Relaxed structures from a DFT study of interstitial C at the coincidence interface of Al3Sc(111) with N-terminated wurtzite AlN(000-1)

They can include metastable forms and reference structures, such as a clean host or a free molecule. Learned potentials proposed many of the starting structures, and made any amorphous part.

A slab (Al133CN52Sc27, net moment 6.4 μB), relaxed in r2SCAN with the first 42 atoms held:
213
Lattice="11.5584 0 0 -5.7792 10.0099 0 0 0 37.7" pbc="T T F"
N 8.093 0.797 13.529
N -0.288 1.554 13.53
Al 9.463 2.091 13.466
N 9.018 3.924 13.533
N 5.02 0.044 13.587
N 2.839 2.342 13.647
N 5.932 3.157 13.574
N 0.586 4.606 13.583
N 3.678 5.422 13.57
N 6.767 6.238 13.65
N -1.651 6.96 13.588
N 1.432 7.695 13.643
N 4.521 8.515 13.576
N -3.883 9.276 13.588
Al 3.24 0.523 14.183
Al 6.345 1.363 14.18
Al 1.031 2.829 14.208
Al 4.173 3.673 14.19
Al 7.252 4.425 14.202
Al -1.172 5.153 14.186
Al 1.919 5.875 14.188
Al 4.947 6.727 14.184
Al -3.413 7.491 14.183
Al -0.34 8.261 14.179
Al 2.761 9.023 14.195
Al 5.872 9.765 14.184
Al -2.12 7.066 16.731
Al -3.563 9.593 16.725
Al -0.656 9.577 16.728
Al 6.552 2.018 16.8
Al 0.74 2.106 16.828
Sc 3.612 2.074 16.824
Al 5.075 4.538 16.765
Al 7.989 4.525 16.83
Al -0.712 4.599 16.801
Al 2.209 4.629 16.763
Sc 6.587 7.032 16.822
Sc 0.801 7.121 16.827
Al 3.72 7.064 16.758
Al 2.271 9.589 16.826
Al 5.16 9.605 16.795
Sc 9.444 2.069 16.915
N 3.24 0.551 6.542
N 4.124 3.631 6.534
N 1.892 5.927 6.54
N 5.008 6.716 6.501
N -3.432 7.481 6.542
N -0.328 8.248 6.52
N 6.351 1.312 6.553
N 0.998 2.846 6.591
N 7.237 4.399 6.554
N -1.214 5.17 6.566
N 2.786 9.017 6.56
N 5.895 9.795 6.616
Al 5.07 0.016 6.835
N 9.461 2.09 6.814
Al 0.518 4.604 6.85
Al -1.601 6.952 6.843
Al 4.616 8.488 6.845
Al 8.087 0.833 6.874
Al -0.296 1.562 6.86
Al 2.733 2.362 6.863
Al 5.918 3.054 6.857
Al 9.06 3.909 6.875
Al 3.721 5.473 6.853
Al 6.728 6.217 6.851
Al 1.393 7.745 6.859
Al -3.929 9.295 6.878
N 4.981 0.037 8.81
Al 9.452 2.083 8.833
N 2.843 2.329 8.798
N 5.895 3.166 8.797
N 0.59 4.684 8.816
N 3.657 5.402 8.8
N 6.806 6.215 8.793
N -1.682 6.985 8.814
N 1.465 7.715 8.797
N 4.523 8.494 8.816
N -3.842 9.263 8.815
N 8.104 0.757 8.889
N 8.976 3.917 8.889
N -0.308 1.581 8.967
Al 6.319 1.326 9.183
Al 1.042 2.874 9.185
Al -1.202 5.192 9.195
Al 5 6.709 9.203
Al -0.334 8.254 9.205
Al 5.893 9.766 9.172
Al 3.244 0.541 9.296
Al 4.126 3.63 9.287
Al 7.218 4.434 9.29
Al 1.899 5.936 9.291
Al -3.424 7.479 9.295
Al 2.779 8.988 9.296
N 6.309 1.343 11.149
N 3.227 0.55 11.218
N 1.07 2.87 11.162
N 4.128 3.632 11.204
N 7.208 4.443 11.202
N -1.182 5.19 11.159
N 1.904 5.94 11.21
N 5.007 6.704 11.169
N -3.436 7.474 11.218
N -0.318 8.253 11.18
N 2.762 8.981 11.21
N 5.908 9.738 11.151
Al 8.073 0.78 11.544
Al -0.274 1.557 11.458
N 9.448 2.096 11.456
Al 5.014 0.04 11.64
Al 9.009 3.948 11.551
Al 0.578 4.636 11.643
Al -1.644 6.965 11.643
Al 4.556 8.501 11.639
Al 2.809 2.349 11.678
Al 5.908 3.131 11.656
Al 3.682 5.429 11.652
Al 6.768 6.224 11.681
Al 1.436 7.714 11.678
Al -3.891 9.273 11.657
Sc 0.806 0.429 19.224
Al 3.676 0.387 19.168
Sc 6.567 0.367 19.22
Al 9.471 0.385 19.203
Al -0.662 2.932 19.206
Al 2.208 2.934 19.171
Al 5.119 2.894 19.151
Al 7.976 2.897 19.204
Sc -2.148 5.419 19.223
Al 0.766 5.409 19.151
Sc 3.67 5.41 19.224
Al 6.543 5.382 19.172
Al -3.546 7.926 19.171
Al -0.682 7.912 19.169
Al 2.255 7.909 19.171
Al 5.121 7.924 19.151
Sc 0.783 3.752 21.548
Al -0.653 1.238 21.567
Al 2.227 1.242 21.559
Al 5.115 1.232 21.552
Al 8.004 1.233 21.564
Al -2.116 3.748 21.565
Al 3.667 3.745 21.557
Sc 6.548 3.733 21.556
Al -3.559 6.242 21.563
Al -0.669 6.246 21.551
Al 2.235 6.243 21.556
Al 5.117 6.24 21.564
Al -4.994 8.748 21.561
Sc -2.106 8.746 21.556
Al 0.786 8.741 21.554
Sc 3.679 8.741 21.553
Al 0.781 2.068 23.918
Sc 3.676 2.068 23.917
Al 6.565 2.077 23.937
Sc 9.447 2.076 23.928
Al -0.664 4.579 23.914
Al 2.235 4.575 23.915
Al 5.119 4.575 23.92
Al 8.002 4.572 23.927
Al -2.11 7.075 23.919
Sc 0.785 7.081 23.915
Al 3.679 7.069 23.916
Sc 6.564 7.076 23.942
Al -3.555 9.576 23.919
Al -0.655 9.583 23.925
Al 2.231 9.584 23.93
Al 5.117 9.58 23.922
Sc 0.774 0.374 26.281
Al 3.66 0.381 26.278
Sc 6.579 0.427 26.282
Al 9.463 0.419 26.302
Al -0.668 2.913 26.278
Al 2.242 2.886 26.273
Al 5.13 2.913 26.295
Al 8.019 2.917 26.333
Sc -2.086 5.407 26.267
Al 0.797 5.44 26.27
Sc 3.674 5.392 26.28
Al 6.575 5.37 26.309
Al -3.528 7.895 26.315
Al -0.667 7.929 26.276
Al 2.26 7.922 26.272
Al 5.124 7.89 26.324
Al 4.968 1.308 28.525
Al 0.813 8.677 28.503
Al -0.647 1.345 28.575
Sc 0.815 3.791 28.562
Al -3.476 6.188 28.644
Al -0.606 6.29 28.635
Al 2.147 1.208 28.666
Al 3.662 3.757 28.695
Al 5.121 6.152 28.656
Al 2.299 6.263 28.673
Al 6.538 8.669 28.709
Sc -2.092 8.781 28.749
Sc 3.7 8.769 28.676
Al 8.183 1.335 28.784
Sc 6.555 3.683 28.792
Al -2.07 3.772 28.777
Al 6.35 0.348 30.555
C 5.623 8.629 30.708
Al 10.4 0.304 30.99
Sc 3.653 1.957 30.965
Al 0.685 2.213 31.037
Al -0.447 4.767 31.01
Sc 6.716 6.795 31.004
Al -1.975 6.919 30.971
Sc 0.94 7.321 30.966
Al 2.221 4.583 31.141
Al 4.884 4.62 31.142
Al 3.93 7.182 31.07
Al -4.122 9.666 31.076

A slab (Al133CN52Sc27, net moment 6.4 μB), relaxed in r2SCAN with the first 42 atoms held:
213
Lattice="11.5584 0 0 -5.7792 10.0099 0 0 0 37.7" pbc="T T F"
N 8.093 0.797 13.529
N -0.288 1.554 13.53
Al 9.463 2.091 13.466
N 9.018 3.924 13.533
N 5.02 0.044 13.587
N 2.839 2.342 13.647
N 5.932 3.157 13.574
N 0.586 4.606 13.583
N 3.678 5.422 13.57
N 6.767 6.238 13.65
N -1.651 6.96 13.588
N 1.432 7.695 13.643
N 4.521 8.515 13.576
N -3.883 9.276 13.588
Al 3.24 0.523 14.183
Al 6.345 1.363 14.18
Al 1.031 2.829 14.208
Al 4.173 3.673 14.19
Al 7.252 4.425 14.202
Al -1.172 5.153 14.186
Al 1.919 5.875 14.188
Al 4.947 6.727 14.184
Al -3.413 7.491 14.183
Al -0.34 8.261 14.179
Al 2.761 9.023 14.195
Al 5.872 9.765 14.184
Al -2.12 7.066 16.731
Al -3.563 9.593 16.725
Al -0.656 9.577 16.728
Al 6.552 2.018 16.8
Al 0.74 2.106 16.828
Sc 3.612 2.074 16.824
Al 5.075 4.538 16.765
Al 7.989 4.525 16.83
Al -0.712 4.599 16.801
Al 2.209 4.629 16.763
Sc 6.587 7.032 16.822
Sc 0.801 7.121 16.827
Al 3.72 7.064 16.758
Al 2.271 9.589 16.826
Al 5.16 9.605 16.795
Sc 9.444 2.069 16.915
N 3.24 0.551 6.542
N 4.124 3.631 6.534
N 1.892 5.927 6.54
N 5.008 6.716 6.501
N -3.433 7.481 6.542
N -0.328 8.248 6.52
N 6.351 1.312 6.553
N 0.998 2.846 6.59
N 7.237 4.399 6.554
N -1.214 5.17 6.566
N 2.786 9.017 6.56
N 5.895 9.795 6.615
Al 5.07 0.016 6.836
N 9.461 2.09 6.814
Al 0.518 4.604 6.85
Al -1.601 6.952 6.843
Al 4.616 8.488 6.845
Al 8.087 0.833 6.873
Al -0.296 1.562 6.859
Al 2.733 2.363 6.863
Al 5.918 3.053 6.857
Al 9.06 3.909 6.875
Al 3.721 5.473 6.853
Al 6.728 6.217 6.851
Al 1.393 7.744 6.859
Al -3.929 9.295 6.878
N 4.982 0.037 8.81
Al 9.452 2.083 8.833
N 2.843 2.329 8.798
N 5.895 3.166 8.797
N 0.59 4.684 8.816
N 3.657 5.402 8.8
N 6.806 6.215 8.793
N -1.682 6.985 8.814
N 1.465 7.715 8.797
N 4.523 8.494 8.816
N -3.842 9.263 8.815
N 8.104 0.757 8.889
N 8.976 3.917 8.889
N -0.308 1.581 8.966
Al 6.319 1.326 9.183
Al 1.042 2.874 9.185
Al -1.202 5.192 9.194
Al 5 6.709 9.203
Al -0.334 8.254 9.205
Al 5.893 9.766 9.172
Al 3.244 0.541 9.296
Al 4.125 3.63 9.287
Al 7.218 4.434 9.29
Al 1.899 5.936 9.291
Al -3.424 7.479 9.295
Al 2.779 8.988 9.296
N 6.309 1.343 11.149
N 3.227 0.55 11.217
N 1.07 2.87 11.162
N 4.128 3.632 11.203
N 7.208 4.443 11.202
N -1.182 5.19 11.159
N 1.904 5.939 11.21
N 5.007 6.704 11.169
N -3.436 7.475 11.218
N -0.317 8.253 11.18
N 2.762 8.981 11.209
N 5.908 9.738 11.151
Al 8.073 0.78 11.544
Al -0.274 1.557 11.459
N 9.448 2.096 11.456
Al 5.014 0.041 11.64
Al 9.009 3.947 11.551
Al 0.578 4.636 11.643
Al -1.644 6.965 11.643
Al 4.556 8.501 11.639
Al 2.809 2.349 11.678
Al 5.908 3.131 11.656
Al 3.682 5.429 11.652
Al 6.768 6.224 11.681
Al 1.436 7.714 11.678
Al -3.891 9.273 11.657
Al 5.119 2.895 19.15
Sc 0.805 0.429 19.226
Al 3.675 0.388 19.167
Sc 6.567 0.368 19.219
Al 9.471 0.385 19.203
Al -0.663 2.932 19.205
Al 2.206 2.934 19.17
Al 7.977 2.897 19.204
Sc -2.149 5.419 19.226
Al 0.765 5.408 19.151
Sc 3.67 5.41 19.225
Al 6.543 5.382 19.172
Al -3.547 7.926 19.171
Al -0.684 7.911 19.167
Al 2.255 7.909 19.17
Al 5.122 7.923 19.151
Al 5.113 1.233 21.546
Al 0.785 8.739 21.547
Al -0.653 1.236 21.571
Al 2.223 1.24 21.56
Al 8.007 1.232 21.562
Al -2.115 3.748 21.57
Al 3.666 3.747 21.556
Sc 6.548 3.735 21.552
Sc 0.781 3.752 21.552
Al -3.561 6.242 21.569
Al -0.673 6.243 21.553
Al 2.234 6.241 21.555
Al 5.118 6.24 21.567
Al -4.993 8.749 21.568
Sc -2.108 8.745 21.551
Sc 3.679 8.738 21.551
Al 0.783 2.065 23.93
Sc 3.675 2.071 23.905
Al 6.563 2.084 23.923
Sc 9.451 2.071 23.934
Al -0.667 4.575 23.93
Al 2.238 4.582 23.916
Al 5.118 4.579 23.919
Al 8.005 4.571 23.933
Al -2.112 7.07 23.924
Sc 0.781 7.081 23.902
Al 3.682 7.072 23.916
Al -3.563 9.58 23.926
Al -0.663 9.582 23.905
Al 2.234 9.579 23.92
Al 5.122 9.584 23.93
Sc 6.564 7.074 23.959
Sc 6.553 0.41 26.226
Al 0.8 5.437 26.246
Sc 0.755 0.42 26.331
Al 3.652 0.387 26.264
Al 9.437 0.426 26.311
Al -0.689 2.895 26.306
Al 2.259 2.893 26.252
Al 5.127 2.925 26.271
Al 8 2.894 26.314
Sc -2.088 5.38 26.305
Sc 3.686 5.419 26.307
Al 6.588 5.373 26.321
Al -3.532 7.908 26.323
Al -0.68 7.914 26.262
Al 2.239 7.919 26.258
Al 5.118 7.93 26.317
Al 5.026 1.304 28.5
Sc 0.844 3.758 28.53
Al 0.795 8.673 28.487
Al 8.039 1.277 28.646
Al -0.617 6.293 28.613
Al 2.221 1.22 28.665
Al 3.692 3.788 28.701
Al -3.503 6.194 28.685
Al 5.128 6.221 28.704
Al 2.265 6.254 28.682
Al -4.967 8.731 28.688
Sc -2.058 8.789 28.718
Sc 3.65 8.758 28.657
Sc 6.546 3.712 28.756
Al -2.103 3.697 28.879
Al 10.816 1.252 28.982
C -0.663 2.981 30.092
Al 6.336 0.293 30.557
Al -2.06 6.813 30.915
Sc 0.794 7.233 30.948
Sc 3.763 2.015 30.957
Al 0.882 2.121 31.034
Al -0.41 4.674 31.043
Sc 6.662 6.937 31.023
Al 3.734 6.997 31.028
Al 5.225 9.386 30.982
Al 4.969 4.626 31.114
Al -3.713 9.637 31.096
Al 2.296 4.614 31.167

A slab (Al133CN52Sc27, net moment 6.4 μB), relaxed in r2SCAN with the first 42 atoms held:
213
Lattice="11.5584 0 0 -5.7792 10.0099 0 0 0 37.7" pbc="T T F"
N 8.093 0.797 13.529
N -0.288 1.554 13.53
Al 9.463 2.091 13.466
N 9.018 3.924 13.533
N 5.02 0.044 13.587
N 2.839 2.342 13.647
N 5.932 3.157 13.574
N 0.586 4.606 13.583
N 3.678 5.422 13.57
N 6.767 6.238 13.65
N -1.651 6.96 13.588
N 1.432 7.695 13.643
N 4.521 8.515 13.576
N -3.883 9.276 13.588
Al 3.24 0.523 14.183
Al 6.345 1.363 14.18
Al 1.031 2.829 14.208
Al 4.173 3.673 14.19
Al 7.252 4.425 14.202
Al -1.172 5.153 14.186
Al 1.919 5.875 14.188
Al 4.947 6.727 14.184
Al -3.413 7.491 14.183
Al -0.34 8.261 14.179
Al 2.761 9.023 14.195
Al 5.872 9.765 14.184
Al -2.12 7.066 16.731
Al -3.563 9.593 16.725
Al -0.656 9.577 16.728
Al 6.552 2.018 16.8
Al 0.74 2.106 16.828
Sc 3.612 2.074 16.824
Al 5.075 4.538 16.765
Al 7.989 4.525 16.83
Al -0.712 4.599 16.801
Al 2.209 4.629 16.763
Sc 6.587 7.032 16.822
Sc 0.801 7.121 16.827
Al 3.72 7.064 16.758
Al 2.271 9.589 16.826
Al 5.16 9.605 16.795
Sc 9.444 2.069 16.915
N 3.24 0.55 6.542
N 4.124 3.631 6.534
N 1.892 5.927 6.54
N 5.008 6.716 6.502
N -3.432 7.481 6.542
N -0.328 8.248 6.52
N 6.351 1.312 6.554
N 0.998 2.846 6.59
N 7.237 4.399 6.554
N -1.214 5.17 6.566
N 2.786 9.017 6.56
N 5.895 9.795 6.615
Al 5.07 0.015 6.836
N 9.461 2.089 6.814
Al 0.518 4.604 6.85
Al -1.601 6.952 6.843
Al 4.616 8.488 6.845
Al 8.088 0.833 6.873
Al -0.296 1.562 6.859
Al 2.733 2.362 6.863
Al 5.918 3.053 6.858
Al 9.06 3.909 6.875
Al 3.721 5.473 6.853
Al 6.728 6.217 6.852
Al 1.394 7.744 6.859
Al -3.929 9.295 6.878
N 4.982 0.037 8.81
Al 9.452 2.083 8.833
N 2.843 2.328 8.798
N 5.895 3.166 8.798
N 0.59 4.684 8.816
N 3.657 5.402 8.8
N 6.806 6.215 8.793
N -1.682 6.985 8.814
N 1.465 7.715 8.797
N 4.523 8.494 8.816
N -3.842 9.263 8.815
N 8.104 0.757 8.889
N 8.976 3.917 8.889
N -0.308 1.581 8.966
Al 6.319 1.326 9.183
Al 1.042 2.874 9.185
Al -1.202 5.192 9.195
Al 5 6.709 9.203
Al -0.334 8.254 9.206
Al 5.893 9.766 9.172
Al 3.244 0.541 9.296
Al 4.125 3.629 9.287
Al 7.218 4.434 9.29
Al 1.899 5.936 9.292
Al -3.424 7.479 9.295
Al 2.779 8.988 9.296
N 6.309 1.343 11.149
N 3.227 0.55 11.218
N 1.07 2.87 11.162
N 4.128 3.632 11.204
N 7.208 4.443 11.203
N -1.182 5.19 11.159
N 1.904 5.939 11.21
N 5.007 6.704 11.169
N -3.436 7.475 11.219
N -0.317 8.253 11.18
N 2.762 8.981 11.21
N 5.908 9.738 11.151
Al 8.073 0.78 11.544
Al -0.274 1.557 11.46
N 9.448 2.096 11.456
Al 5.014 0.04 11.64
Al 9.009 3.947 11.551
Al 0.577 4.636 11.643
Al -1.644 6.965 11.643
Al 4.556 8.501 11.638
Al 2.809 2.349 11.678
Al 5.908 3.13 11.657
Al 3.682 5.429 11.652
Al 6.768 6.224 11.681
Al 1.436 7.714 11.679
Al -3.891 9.273 11.657
Al 5.119 2.895 19.149
Sc 0.805 0.431 19.225
Al 3.676 0.389 19.165
Sc 6.568 0.368 19.219
Al 9.47 0.386 19.205
Al -0.663 2.933 19.208
Al 2.206 2.935 19.171
Al 7.977 2.896 19.206
Sc -2.148 5.419 19.226
Al 0.766 5.408 19.151
Sc 3.67 5.41 19.222
Al 6.544 5.381 19.168
Al -3.548 7.926 19.167
Al -0.682 7.912 19.165
Al 2.256 7.91 19.17
Al 5.122 7.925 19.151
Al 5.113 1.234 21.544
Sc 6.549 3.74 21.55
Sc -2.111 8.744 21.537
Al -0.657 1.242 21.576
Al 2.224 1.244 21.56
Al 8.006 1.235 21.569
Al -2.116 3.749 21.581
Al 3.665 3.747 21.555
Sc 0.781 3.754 21.556
Al -3.56 6.242 21.561
Al -0.672 6.245 21.556
Al 2.232 6.244 21.554
Al 5.117 6.242 21.558
Al 0.785 8.743 21.551
Sc 3.681 8.741 21.556
Al -4.995 8.754 21.563
Al 0.777 2.072 23.932
Sc 3.671 2.083 23.914
Al 6.567 2.085 23.908
Al -0.662 4.569 23.941
Al 2.228 4.577 23.922
Al 5.123 4.579 23.922
Al 8.008 4.57 23.939
Al -2.115 7.06 23.905
Sc 0.79 7.077 23.909
Al 3.679 7.075 23.922
Sc 6.554 7.078 23.928
Al -3.56 9.579 23.912
Al -0.662 9.587 23.885
Al 2.24 9.58 23.924
Al 5.111 9.58 23.945
Sc 9.454 2.065 23.96
Al 3.667 0.418 26.241
Sc 6.556 0.442 26.213
Al -0.681 7.917 26.201
Sc 0.779 0.399 26.294
Al 2.225 2.901 26.295
Al 5.138 2.933 26.276
Al 8.003 2.913 26.321
Sc -2.094 5.391 26.313
Al 0.796 5.408 26.29
Sc 3.698 5.405 26.28
Al 6.584 5.419 26.315
Al -3.562 7.9 26.273
Al 2.253 7.925 26.266
Al 5.108 7.925 26.334
Al 9.436 0.424 26.411
Al -0.676 2.887 26.355
Al 0.744 8.736 28.41
Sc -2.092 8.771 28.54
Al 5.098 1.281 28.555
Al 2.304 6.173 28.623
Al -0.592 6.312 28.622
Al 2.214 1.22 28.682
Sc 0.787 3.737 28.658
Sc 6.579 3.739 28.71
Al 3.701 3.774 28.686
Al -3.437 6.2 28.695
Al 5.165 6.226 28.709
Al -4.965 8.739 28.681
Sc 3.564 8.73 28.809
Al -0.693 1.208 28.856
Al -2.102 3.658 28.921
Al 7.902 1.161 29.053
C 1.739 9.393 30.055
Sc 1.119 7.42 30.836
Al -0.134 9.89 30.785
Sc 3.794 2.068 30.968
Al -0.467 4.936 30.987
Sc 6.783 6.987 31.01
Al 5.379 9.507 31.039
Al 0.889 1.998 31.053
Al 2.31 4.638 31.133
Al 5.06 4.613 31.095
Al 3.942 6.974 31.117
Al -1.76 7.404 31.098
Al -3.52 9.581 31.071

A slab (Al133CN52Sc27, net moment 6.4 μB), relaxed in r2SCAN with the first 42 atoms held:
213
Lattice="11.5584 0 0 -5.7792 10.0099 0 0 0 37.7" pbc="T T F"
N 8.093 0.797 13.529
N -0.288 1.554 13.53
Al 9.463 2.091 13.466
N 9.018 3.924 13.533
N 5.02 0.044 13.587
N 2.839 2.342 13.647
N 5.932 3.157 13.574
N 0.586 4.606 13.583
N 3.678 5.422 13.57
N 6.767 6.238 13.65
N -1.651 6.96 13.588
N 1.432 7.695 13.643
N 4.521 8.515 13.576
N -3.883 9.276 13.588
Al 3.24 0.523 14.183
Al 6.345 1.363 14.18
Al 1.031 2.829 14.208
Al 4.173 3.673 14.19
Al 7.252 4.425 14.202
Al -1.172 5.153 14.186
Al 1.919 5.875 14.188
Al 4.947 6.727 14.184
Al -3.413 7.491 14.183
Al -0.34 8.261 14.179
Al 2.761 9.023 14.195
Al 5.872 9.765 14.184
Al -2.12 7.066 16.731
Al -3.563 9.593 16.725
Al -0.656 9.577 16.728
Al 6.552 2.018 16.8
Al 0.74 2.106 16.828
Sc 3.612 2.074 16.824
Al 5.075 4.538 16.765
Al 7.989 4.525 16.83
Al -0.712 4.599 16.801
Al 2.209 4.629 16.763
Sc 6.587 7.032 16.822
Sc 0.801 7.121 16.827
Al 3.72 7.064 16.758
Al 2.271 9.589 16.826
Al 5.16 9.605 16.795
Sc 9.444 2.069 16.915
N 3.24 0.551 6.542
N 4.124 3.631 6.534
N 1.892 5.927 6.54
N 5.008 6.716 6.501
N -3.433 7.481 6.542
N -0.328 8.248 6.52
N 6.351 1.312 6.554
N 0.998 2.846 6.591
N 7.237 4.399 6.554
N -1.214 5.17 6.566
N 2.786 9.017 6.56
N 5.895 9.795 6.617
Al 5.07 0.016 6.836
N 9.461 2.09 6.814
Al 0.518 4.604 6.85
Al -1.601 6.952 6.843
Al 4.616 8.488 6.845
Al 8.087 0.833 6.874
Al -0.296 1.562 6.86
Al 2.733 2.363 6.864
Al 5.918 3.054 6.858
Al 9.06 3.909 6.875
Al 3.721 5.473 6.853
Al 6.728 6.217 6.852
Al 1.394 7.744 6.859
Al -3.929 9.295 6.878
N 4.981 0.037 8.81
Al 9.452 2.083 8.833
N 2.843 2.329 8.799
N 5.895 3.166 8.798
N 0.59 4.684 8.816
N 3.657 5.402 8.8
N 6.806 6.215 8.793
N -1.682 6.985 8.815
N 1.465 7.715 8.797
N 4.523 8.494 8.816
N -3.842 9.263 8.815
N 8.104 0.757 8.889
N 8.976 3.917 8.889
N -0.308 1.581 8.967
Al 6.319 1.326 9.183
Al 1.042 2.875 9.185
Al -1.202 5.192 9.195
Al 5 6.709 9.203
Al -0.334 8.254 9.205
Al 5.893 9.766 9.172
Al 3.244 0.541 9.296
Al 4.125 3.63 9.288
Al 7.218 4.434 9.29
Al 1.899 5.936 9.291
Al -3.424 7.479 9.296
Al 2.779 8.988 9.296
N 6.309 1.343 11.149
N 3.227 0.55 11.218
N 1.07 2.87 11.162
N 4.128 3.632 11.204
N 7.208 4.443 11.203
N -1.182 5.19 11.159
N 1.904 5.94 11.21
N 5.007 6.704 11.169
N -3.436 7.475 11.219
N -0.317 8.253 11.18
N 2.762 8.981 11.21
N 5.908 9.738 11.151
Al 8.073 0.78 11.544
Al -0.274 1.557 11.458
N 9.448 2.096 11.456
Al 5.014 0.041 11.64
Al 9.009 3.948 11.551
Al 0.578 4.636 11.643
Al -1.644 6.965 11.643
Al 4.556 8.501 11.639
Al 2.809 2.349 11.678
Al 5.908 3.131 11.657
Al 3.682 5.429 11.652
Al 6.768 6.224 11.681
Al 1.436 7.714 11.678
Al -3.891 9.273 11.656
Al 0.766 5.407 19.15
Al 5.122 7.923 19.149
Sc 0.805 0.429 19.225
Al 3.676 0.388 19.166
Sc 6.567 0.368 19.217
Al 9.471 0.385 19.203
Al -0.662 2.932 19.207
Al 2.206 2.934 19.171
Al 5.119 2.896 19.151
Al 7.975 2.897 19.205
Sc -2.147 5.418 19.225
Sc 3.669 5.41 19.223
Al 6.544 5.382 19.174
Al -3.547 7.926 19.167
Al -0.683 7.911 19.166
Al 2.256 7.91 19.168
Al 5.113 1.232 21.548
Sc -2.111 8.742 21.544
Al 0.785 8.738 21.545
Al -0.655 1.236 21.575
Al 2.223 1.241 21.563
Al 8.006 1.232 21.565
Al -2.116 3.745 21.574
Al 3.666 3.744 21.557
Sc 6.548 3.737 21.558
Sc 0.781 3.752 21.552
Al -3.56 6.239 21.564
Al -0.671 6.244 21.552
Al 2.233 6.241 21.554
Al 5.119 6.239 21.561
Al -4.994 8.749 21.559
Sc 3.682 8.736 21.55
Al 0.779 2.071 23.925
Sc 3.675 2.076 23.92
Al 6.562 2.09 23.925
Al -0.667 4.57 23.932
Al 2.232 4.577 23.919
Al 5.115 4.576 23.927
Al 7.998 4.569 23.941
Al -2.112 7.071 23.919
Sc 0.788 7.076 23.905
Al 3.684 7.075 23.92
Sc 6.562 7.071 23.937
Al -3.564 9.581 23.911
Al -0.66 9.579 23.888
Al 2.236 9.579 23.902
Al 5.122 9.584 23.931
Sc 9.444 2.074 23.951
Al 3.672 0.373 26.233
Sc 6.584 0.393 26.195
Al -0.657 7.903 26.248
Sc 0.783 0.411 26.306
Al 9.458 0.412 26.311
Al -0.682 2.905 26.32
Al 2.239 2.905 26.288
Al 5.135 2.923 26.299
Sc -2.108 5.401 26.288
Al 0.79 5.423 26.27
Sc 3.677 5.422 26.288
Al 6.566 5.383 26.334
Al -3.553 7.902 26.303
Al 2.25 7.917 26.27
Al 5.134 7.913 26.317
Al 7.987 2.906 26.381
Al 5.139 1.196 28.455
Al 0.807 8.7 28.495
Sc 0.798 3.755 28.586
Al -0.631 6.252 28.62
Sc -2.055 8.737 28.649
Al 2.299 1.246 28.692
Al 3.65 3.835 28.696
Al -3.549 6.225 28.67
Al 2.256 6.266 28.676
Al 5.103 6.269 28.7
Al -4.949 8.787 28.671
Sc 3.671 8.795 28.67
Al -0.694 1.282 28.85
Al -2.088 3.739 28.787
Al 7.939 1.304 28.879
Sc 6.495 3.715 28.913
C 6.272 1.81 30.03
Al 0.591 10.003 30.819
Sc 4.193 2.077 30.895
Al -2.12 6.828 30.929
Al 1.017 2.047 31.015
Al -0.468 4.641 30.997
Al 3.688 7.121 31.026
Sc 6.59 7.057 31.002
Sc 0.777 7.213 30.962
Al 5.348 9.624 30.981
Al 2.247 4.589 31.134
Al -3.517 9.606 31.085
Al 4.897 4.797 31.208
